DFT results

PBEsol run on TaSbO5 in P2/m, no. 10 finished: mean Sb-site bond distance (CN = 6) = 1.978 Å